Simulation summary

## alpha-Al2O3 [R-3c], Cd replacing Al
r2SCAN results
remark: this charge state isn't settled
cadmium Bader net charge at a total defect charge of +1: 1.48 e
cadmium Bader net charge at a total defect charge of -1: 1.30 e

## alpha-SnO [P4/nmm], Cd on Sn's site
r2SCAN+rVV10 results
remark: this charge state isn't settled
cadmium Bader net charge at a total defect charge of 0: 0.96 e

## β-Si3N4 [P63/m], Cd on Si's site
r2SCAN results
cadmium Bader net charge at a total defect charge of -2: 1.11 e

## monoclinic HfO2 [P21/c], Cd replacing Hf
r2SCAN results
cadmium Bader net charge at a total defect charge of 0: 1.37 e
cadmium Bader net charge at a total defect charge of -2: 1.37 e

## tetragonal ordered Ge0.25Si0.75 [P-4m2], Cd replacing Ge, alloy with an ordered atomic arrangement
r2SCAN results
remark: this charge state isn't settled; may be far off, from a poor partition
cadmium Bader net charge at a total defect charge of 0: 0.00 e

## CdF2(111) facet, top Cd atom (originally bonded to 7 F) carrying 1 CH3COO (the surface has 1 F fewer), 1.50 nm² supercell
r2SCAN+rVV10 results
atomic charge of Cd from Bader analysis: 1.51 e
total Bader charge of the ligands: -0.67 e
outward relaxation of the Cd atom: 0.00 angstrom
shortest bond distance from the Cd atom to the surface: 2.29 angstrom
remaining surface coordination of the Cd atom, ligands excluded: 6